First-principles data

formula; method; relative energy (starting structure = 0) [eV]
Si: the Si(001) surface with 2 Cl and 2 H added, structure d052fe; r²SCAN; -1.89